| formula | space group | case | functional | remark | result |
|---|---|---|---|---|---|
| MnFeNiO4 | Imma | -0.8% uniaxial strain along [100] | MACE-MPA-0 (machine-learned potential) | - | volume 11.0 Å³/atom |
| cubic TiPtGe | F4̄3m | in the unit cell of HfPtGe | DFT-PBE | - | lowest optical phonon at the zone centre (negative if imaginary) 157.8 cm⁻¹; mean electronic relative permittivity 22.19; long-wavelength refractive index (mean over directions) 4.710; birefringence (extraordinary less ordinary index) 0.000 |
| hexagonal Ti₃B₂Si | P6₃/mmc | (0001) biaxial strain, ε = +1.6% | DFT-PBEsol | - | volume 13.0 Å³/atom |
| Ag3CuIn2Sn2 | Pm | +1.6% biaxial strain in the (100) plane | DFT-PBE | doubtful | energy relative to the unstrained cell 1.659 meV/atom |
| cubic yttrium borate | Pm3̄m | - | DFT (r2SCAN) | - | hole mass (harmonic mean over directions) 0.725 m_e |
| rhombohedral lithium metaphosphate | R3m | - | PBE+D2 | - | theoretical smallest direct gap 3.381 eV |
| trigonal ordered W₀.₂₅Mo₀.₇₅Se₁.₂₅Te₀.₇₅ | P3m1 | - | rev-vdW-DF2 | - | volume 22.2 Å³/atom |
| orthorhombic NaLaHf₂O₆ | Amm2 | - | SevenNet-0 (machine-learned potential) | - | volume 13.9 Å³/atom |
| WSO6 | P4212 | - | DFT-PBE | - | mean electron mass 0.97 m_e |
| monoclinic ordered Mg₀.₂₅Cd₀.₂₅Zn₀.₅O | Pm | - | MACE-MPA-0 (machine-learned potential) | - | energy of formation -1.72 eV/atom |
| monoclinic TaNbO₅ | C2/m | +1% [010] uniaxial strain | DFT-PBE | - | longest distance from Nb to its first shell of neighbours 2.236 Å; mean transverse strain -0.071 % |
| monoclinic Au₃Ag₄In₅ | Cm | - | optB88-vdW | - | density of states within about 0.4 eV of the Fermi level 0.310 states/eV per atom |